First-principles data

double perovskite OsNiLa2O6
functional: r2SCAN
magnetic moment: 0.00 μB per atom

IrCrSr2O6 (space group I4/m, #87)
functional: r2SCAN
atomic volume: 11.8 Å³/atom

poitevinite (CuSO4·H2O)
functional: r2SCAN+rVV10
density ρ: 3.42 g cm⁻³
signed distance to the hull of all other phases (positive above): -15 meV atom⁻¹
cohesive energy: 4.13 eV per atom

NiScSi (space group Pnma, #62)
functional: r2SCAN
shear elastic modulus: 79 GPa
Young's modulus: 199 GPa

Fe2NaS3 (space group P21/m, #11)
functional: HSE06
calculated direct band gap: 2.53 eV

NiFeAs (space group P4/nmm, #129)
functional: r2SCAN
magnetic moment: 0.00 μB per atom

RuScMg2O6 (space group Pc, #7)
functional: r2SCAN
atomic volume: 10.7 Å³/atom

PaB4H16 (space group I-42m, #121)
functional: r2SCAN+rVV10
density ρ: 3.29 g cm⁻³
signed distance to the hull of all other phases (positive above): 19 meV atom⁻¹
cohesive energy: 3.49 eV per atom
lab value: PaB4H16 (phase not stated): density 2.63 g/cm³

WLu6O12 (space group R-3, #148)
functional: PBE
density ρ: 9.50 g cm⁻³
signed distance to the hull of all other phases (positive above): -6 meV atom⁻¹
cohesive energy: 7.01 eV per atom

RbMn2AlO6 (space group P1)
functional: r2SCAN+rVV10
remark: the magnetic order is undecided
site magnetic moment (max.): 2.55 Bohr magnetons
saturation magnetization: 0.50 T
E(lowest non-FM order) − E(FM): 0.0 meV per magnetic atom

MnSbF8 (space group C2, #5)
functional: r2SCAN+U+rVV10
site magnetic moment (max.): 3.15 Bohr magnetons
saturation magnetization: 0.00 T
E(lowest non-FM order) − E(FM): -1 meV per magnetic atom

TlTmTe2 (space group P63/mmc)
functional: r2SCAN+rVV10
density ρ: 7.74 g cm⁻³
lab value: TlTmTe2 (α-NaFeO2 type, R-3m): density 7.58 g/cm³ (X-ray density)

IrBiLaO6 (space group Pc, #7)
functional: r2SCAN
density ρ: 8.08 g cm⁻³
signed distance to the hull of all other phases (positive above): 19 meV atom⁻¹
cohesive energy: 5.13 eV per atom

MgLi3B2C2 (space group P3m1, #156)
functional: r2SCAN
B0: 100 GPa

ZnPbCs2F6 (space group Fm-3m, #225)
functional: HSE06
atomic volume: 18.6 Å³/atom

ReCrNa2O6 (space group C2/m, #12)
functional: r2SCAN+U
E_f: -2.10 eV per atom